TaMn3Na2O8 [P6_3mc, no. 186]
functional: PBE+U
magnetization M: 0.86 μ_B/atom

MoReS4 [P-6m2]
functional: DFT-PBE
magnetization M: 0.08 μ_B/atom

VTiO4 [Cm, no. 8], (010)-plane biaxial strain: +1.2%
functional: DFT-PBE
magnetization M: 0.17 μ_B/atom

NbTaTiLaO8 [P2, no. 3]
functional: DFT-PBEsol
magnetization M: 0.08 μ_B/atom

Ti2WHfO8 [Cmmm, no. 65], uniaxial strain ε = -3% along [100]
functional: rSCAN
remark: doubtful: the run may have ended in a false, metastable or unconverged electronic or spin state
magnetization M: 0.07 μ_B/atom

SnVS4 [P3m1, no. 156], (0001)-plane biaxial strain: -0.75%
functional: LDA+U
magnetization M: 0.17 μ_B/atom

AlVO3 [R32, no. 155], under uniaxial strain of +3% in the [11-20] direction, other dimensions fixed
functional: revPBE
magnetization M: 0.40 μ_B/atom

NiCoGeSi [Pmm2, no. 25], +2.4% biaxial strain parallel to (010), zero out-of-plane strain
functional: AM05
magnetization M: 0.08 μ_B/atom

VZnLiO4 [P4_122, no. 91]
functional: PBE+U
magnetization M: 0.00 μ_B/atom

TaReS2Se2 [P3m1]
functional: DFT (LDA)
magnetization M: 0.00 μ_B/atom

ZnPdMn2 [P4/mmm, no. 123], at the lattice parameters of Mn2AuZn
functional: revTPSS
magnetization M: 2.06 μ_B/atom

NiAg [R-3m], on the lattice of NiCu
functional: DFT (LDA)
magnetization M: 0.00 μ_B/atom

Fe3Pb [Fm-3m]
functional: RPBE
magnetization M: 1.73 μ_B/atom

CrRuN2 [P3m1, no. 156]
functional: DFT-PBE
magnetization M: 0.54 μ_B/atom

MnNiZn2Te4 [Pmm2], -2% biaxial strain in the (001) plane
functional: DFT-PBE
remark: doubtful: the k-mesh, or the interpolation on it, may be too coarse
magnetization M: 0.42 μ_B/atom

Rh4CuCoO8 [F-43m, no. 216]
functional: revPBE
magnetization M: 0.25 μ_B/atom